First-principles data

At the r2SCAN+rVV10 level, BaCuAgSb2 (I-4m2) shows a states at the Fermi level per eV per atom of its element (Ba 5d) of 0.35, a states at the Fermi level per eV per atom of its element (Cu 3d) of 0.077, a states at the Fermi level per eV per atom of its element (Ag 4d) of 0.050, a states at the Fermi level per eV per atom of its element (Sb 5s) of 0.058 and a states at the Fermi level per eV per atom of its element (Sb 5p) of 0.38.